Computed values

Sn₂Ge₂Se₅S₃, two-dimensional (2D) nanosheet, strained +2.4% along both in-plane axes; HSE06@PBE; computed band gap: 1.12 eV
MgCdZnO3 in P3m1, +1% biaxial strain in the (11-20) plane; GW (G0W0 from PBE); computed minimum direct band gap: 2.239 eV
ordered MnGa₀.₅Al₀.₅ in Pmmm, No. 47; MACE-MPA-0 (machine-learned potential); heat of formation: -0.23 eV atom⁻¹
MgSiAs₂O₈ in Amm2, No. 38, +2% [010] uniaxial strain, lateral dimensions fixed; DFT-PBEsol; electron effective mass: 0.39 m0
Li2TaSbO6 in R3; RPBE; electron effective mass: 0.70 m0
LiInSe2 in Pna21, -2% biaxial strain in the (010) plane; DFT-PBEsol; frequency of the lowest Γ-point optical mode (negative values denote imaginary frequencies): 38.25 1/cm; direction-averaged optical dielectric constant: 5.982; directionally averaged long-wavelength refractive index: 2.446; vs experiment: LiInSe2 (Pna21): refractive index 2.2015 (single crystal, at 10000 nm, least principal value, as-grown crystal, n_X)
Rb₂Mg₂SbBi in P4mm, No. 99, uniaxial strain ε = +1% along [001]; GW (G0W0 from PBE); computed band gap: 0.92 eV
BaNi9Si4 in I4/mcm; DFT-PBE; heat of formation: -0.46 eV atom⁻¹